formula; symmetry; theory; result; experiment
monoclinic molybdic oxide; P21; r2SCAN+D4; formation energy per atom -2.08 eV per atom; MoO3 (Pnma): formation enthalpy = -174 kcal/mol (298 K)
trigonal Sn4Rh; P3121; r2SCAN, from the optical spectrum; Drude plasma frequency 2.24 eV; -